{"formula": "barium magnesium sulfide (BaMgS2)", "case": "film, in (001) orientation,, about 9 Å thick (on the ordered crystal's own axes), with Ca for the outermost Ba", "xc": "WC", "ionization potential [eV]": 4.85}
{"formula": "Ca2HfPt4Ga3", "sg": "P-4m2", "case": "neutral Pt vacancy (site 2 of 3), 30-atom cell, from the pure elements", "xc": "DFT-r2SCAN", "formation energy [eV]": 1.96}
{"formula": "vanadium thallium fluoride (VTlF2)", "sg": "R-3m, no. 166", "case": "(11-20) surface plane, 9.8 Å film", "xc": "DFT-PBEsol", "density of states within about 0.2 eV of the Fermi level [states/eV per atom]": 0.426, "spin polarisation near the Fermi level [%]": 59.95, "largest spin moment on one atom [μB]": 2.333}
{"formula": "gold indium antimonide (Au3InSb2)", "sg": "Cmcm, no. 63", "xc": "rSCAN", "calculated band gap [eV]": 0.00}
{"formula": "Ti2Ni intermetallic", "sg": "Cmcm, no. 63", "case": "(110) surface plane, 8.5 Å film", "xc": "MEAM (force field)", "surface energy [J/m²]": 2.46}
{"formula": "calcium zinc arsenide (CaZnAs)", "sg": "C2/m, no. 12", "case": "(100) surface plane, 9.8 Å film", "xc": "DFT-HSE06", "remark": "doubtful: it includes the strain energy of another functional's geometry", "surface energy [J/m²]": 0.97}
{"formula": "MgNi2In4", "sg": "R-3m", "case": "Zn substituting for Ni, 1 in 8", "xc": "DFT-HSE06", "density of states within about 0.4 eV of the Fermi level [states/eV per atom]": 0.354}
{"formula": "CsNa5Bi2 intermetallic", "sg": "P3m1, no. 156", "xc": "N12-SX", "remark": "doubtful: the run may have ended in a false, metastable or unconverged electronic or spin state", "calculated smallest direct gap [eV]": 0.189}